Calculated properties

a-Al-Sn-Zn-O (Al:Sn:Zn = 1:2:4) containing an H_i defect, mean over 5 sites having 2 Zn around them, EF set at the CBM, ½H2 as reference
functional: HSE06
remark: a learned potential made the glass; not checked against measurements
E_form at charge -1 (only hydride sites included at charge -1): 0.85 eV

cubic zinc-blende AlN with 2.08% of the cations substituted by Li and 4.17% by Hf, fully relaxed, single Al45Hf2LiN48 SQS
functional: PBEsol
remark: not checked against measurements
cell length a: 4.404 Å

reaction Mo((CH3)3CN)2(N(CH3)2)2* + H* → Mo((CH3)3CN)2(N(CH3)2)* + HN(CH3)2* on Mo(321) precovered with 7.8 H per nm², in-plane cell area 1.67 nm²
functional: harmonic transition-state theory on optB88-vdW//rev-vdW-DF2
remark: the same calculation in rev-vdW-DF2 missed its lab check on clean surfaces' barriers; the barrier may be too low, as DFT didn't follow the whole path; DFT didn't follow the whole path; may be too fast, as any rise to the separated fragments isn't counted
log10 of the forward reaction rate per site in s⁻¹ at unit coverages and 200 °C: -1.3
log10 of the forward reaction rate per site in s⁻¹ at unit coverages and 300 °C: 1.3
log10 of the forward reaction rate per site in s⁻¹ at unit coverages and 400 °C: 3.1

barium-doped ZrO2, antipolar orthorhombic phase (Pbca), 6.25% of cation sites doped, 3.12% of oxygen sites vacant as compensation, film constrained in plane to the (111) net of the polar phase, biaxially strained by +2%, own lowest-energy orientation, alloy modeled by one Zr30Ba2O62 SQS
functional: r²SCAN+rVV10
remark: not checked against measurements
shortest cell edge in the pseudocubic setting: 5.075 Å
median of the three pseudocubic lattice parameters: 5.193 Å
longest pseudocubic lattice parameter: 5.352 Å

H-saturated Si(100)-2×1 (two H per dimer, one on each Si), band of the skeletal bend at Si bonded to C, two O and Si (the 2nd highest in wavenumber of 3 such; one mode per cell) at the reacting site after the step Si-H* + SiPh(OMe)3 → Si-SiPh(OMe)2* + MeOH, in-plane cell area of 1.2 nm²
functional: PBEsol
remark: the product may have lower forms
wave number (harmonic): 415 1/cm

non-crystalline Ga-Zn oxide of metal composition Ga:Zn = 1:5, Zn atom (neighbours O at 1.89, 1.94 and 1.98 Å; nearest metal Zn at 2.65 Å; 1.91 Å from the defect) at an O vacancy holding one H (charge 0; as H on metal; the missing O was bonded to 4 Zn; nearest metals Zn at 1.9 Å, Zn at 2.0 Å, Zn at 2.1 Å, Zn at 2.4 Å and Zn at 3.6 Å)
functional: LAK on r²SCAN geometries
remark: not checked against measurements; a learned potential made the glass; the isotropic part lacks core polarization; this form is never the stable one in HSE06
⁶⁷Zn isotropic hyperfine parameter A_iso: 163 MHz
principal ⁶⁷Zn hyperfine coupling constant of smallest magnitude: 150 MHz
⁶⁷Zn hyperfine coupling Ayy (intermediate-magnitude principal value): 153 MHz
zinc-67 principal hyperfine parameter A of largest magnitude: 184 MHz

baddeleyite (zirconium dioxide), strontium–fluorine defect pair (SrZr–FO), charge 0, spin 1/2, on the O site with 3 Zr at a mean 2.09 Å, about C1 symmetry, nucleus: Zr with 7 O at 2.05 to 2.25 Å, 3.12 Å from the atom with the most spin
functional: PBEsol on HSE06 geometries
remark: this charge is never the stable one; the isotropic part lacks core polarization
⁹¹Zr dipolar hyperfine term T (A∥ = a_iso + 2T): 0.14 MHz

Bi_5 on OH-covered monoclinic HfO2(-111) (terminal OH: 2.3 nm⁻², bridging OH: 2.3 nm⁻²), most stable structure located, not reacted with the substrate
functional: PBEsol
remark: the same calculation in r2SCAN+rVV10 missed its lab check
average adatom–adatom binding energy per atom of the cluster, isolated-adatom reference (positive = attractive): 1.66 eV
reaction energy for cluster(N) → cluster(N−1) + isolated adatom, all adsorbed: 1.17 eV
average energy per atom needed to remove all atoms of the cluster from the surface to vacuum as free atoms: 2.39 eV
fragmentation energy into adsorbed clusters of 3 and 2 atoms: 1.67 eV

thermal atomic layer deposition of NiSi2 from nickelocene and then SiH3N(CH3)2 on the silicon-terminated NiSi2(111) surface, doses: 10 Pa for 2 s then 100 Pa for 10 s, with 5 s purges
functional: a mean-field microkinetic model on r²SCAN+rVV10//rev-vdW-DF2 (worse than guessing on published processes)
remark: this model missed its lab check; growth from the precursor alone may be false; the model has no sink for the precursor's carbon, so any that stays limits growth; a dose's limit may be the assumed depth at some temperatures; near this end, the cycles swing, perhaps falsely, and their mean is taken
onset temperature of the ALD window in a scan from 50 to 400 °C: 125 °C

non-crystalline In-Zn oxide of metal composition In:Zn = 2:1, O atom (bonded to 4 In; 3.15 Å from the defect) at an O vacancy (charge 0; the missing O was bonded to 3 In; nearest metals In at 1.7 Å, In at 2.1 Å, In at 3.4 Å, In at 3.6 Å and In at 3.8 Å)
functional: HSE06 on r²SCAN geometries
remark: such values missed their lab check; a learned potential made the glass; it may ionize in a larger cell
oxygen-17 quadrupolar coupling C_Q: 3.41 MHz

cobalt (4-1-30) surface in P6_3/mmc, #194, non-reconstructed, misoriented from (10-10), terraces capped by a narrowly spaced plane pair, second most energetically favorable edge termination at the PBEsol level, its lowest-coordination site being Co with 5 nearest neighbors
functional: LDA on rescaled PBEsol geometries
remark: not checked against measurements
work function Φ: 4.8 eV
observed: Co (phase not stated): work function = 5 eV (typical literature value)

polar o-phase (Pca21) Hf0.5Zr0.5O2 (100) film with 6 layers of metal ions and vacuum on both sides, c-axis polar, Hf and Zr planes alternating, (1×2) cell, no adsorbates, 1 Be substituted for Hf and 1 O vacancy in each 51 Å² cell, dopants in the cation layer just below the surface at the face of lower vacuum level before doping
functional: PBEsol on r²SCAN+rVV10 geometries
remark: the same calculation in r2SCAN+rVV10 missed its lab check; the doped film is only metastable; the doped film is only metastable with the dopants in the middle; includes a rearrangement of a face with the dopants in the middle
segregation energy per Be atom from the film center, negative if favored: -1.744 eV per Be

reaction Cu(hfac)* + H* → Cu* + Hhfac* on Al/Cu-terminated η2-CuAl(001) (axes b < c < a), Hhfac: hexafluoroacetylacetone (enol), hfac: hexafluoroacetylacetonate
functional: rev-vdW-DF2
remark: the saddle is only one stage's, and another may be higher; DFT didn't follow the whole path
Cu-O separation at the saddle point for the dissociating bond: 2.00 Å
O–H distance in the transition state, forming bond: 1.37 Å
ν_imag of the transition state (magnitude, slab frozen): 1122 1/cm
total net Bader charge of the adsorbed species in the TS geometry: -2.31 e
ZPVE correction to the forward barrier height: -0.07 eV

HCl/α-MoO3(010) adsorption system (5.4 molecules nm⁻², initially clean surface), surface area of 1.29 nm² per cell
functional: r²SCAN+rVV10
remark: a rebuilt layer, which a real surface needn't reach; from a provisional projection; the slab may be too thin
initial mean ICOHP of intact Mo–O backbonds, surface Mo later bonded to 1 added Cl: -5.62 eV
mean ICOHP per intact Mo–O back bond in the modified surface, surface Mo carrying 1 added Cl: -6.43 eV

short-circuited Pt(111)/Hf0.5Zr0.5O2(111)/Pt(111) capacitor with the film in the ferroelectric Pca2_1 phase, 6 cation planes thick, ordered alloy, fcc Pt strained to fit the film, abrupt single-domain model, polarization counted from cubic fluorite, polarized from bottom to top, with one O vacancy just above cation plane 4 from the bottom (by its place in the cubic fluorite), on a site that is threefold in the bulk, one per 45 Å², neutral cell, planes counted from the interface that the polarization points away from
functional: r²SCAN+rVV10
remark: not checked against measurements; an electrode reconstructed; the defect may be spread over several sites
average Bader charge of the cations in cation plane 1: 2.59 e
average Bader charge of the cations in cation plane 2: 2.67 e
average Bader charge of the cations in cation plane 3: 2.68 e
average Bader charge of the cations in cation plane 4: 2.67 e
average Bader charge of the cations in cation plane 5: 2.67 e
average Bader charge of the cations in cation plane 6: 2.57 e

Mg3CdTe4 in P-43m, interstitial N, an ordered alloy
functional: G₀W₀@r²SCAN + r²SCAN+rVV10 relaxation energies
remark: a lower state may be missing; spin-orbit coupling matters here, and is left out; the host's gap may be too narrow; not converged with the cell's size; not checked against measurements
(0/−) thermodynamic transition level above the valence band edge: 1.56 eV